Calculated properties

HSE06@PBE run on zinc-blende gallium nitride, ε_biax = +0.8% in the (001) plane finished: computed minimum direct band gap = 2.913 eV; vs experimental value: unstrained GaN (cubic, F-43m): band gap 3.23 eV (300 K)
AM05 run on CaSrSn2O6 (P4/mmm), at 6 GPa finished: computed minimum direct band gap = 2.293 eV
HSE06@PBE run on ordered WS0.75Se1.25 (No. 156), ε_biax = -2% in the (0001) plane finished: computed minimum direct band gap = 2.175 eV
r²SCAN0 run on Cd4SSeTe2 (P-42m) finished: computed minimum direct band gap = 2.223 eV
RPBE run on Sr2HfZrO6 (No. 123), at 5 GPa finished: computed minimum direct band gap = 3.812 eV
r²SCAN+rVV10 run on ordered In0.5Ga0.5S (No. 164), fixed InGaSe2 cell finished: computed minimum direct band gap = 0.975 eV
HSE run on yttrium orthoaluminate (No. 155), under uniaxial strain of +1.2% in the [1-100] direction finished: computed minimum direct band gap = 5.937 eV
HSE06@PBE run on Pb2BiTaO6 (Pmm2) finished: computed minimum direct band gap = 2.622 eV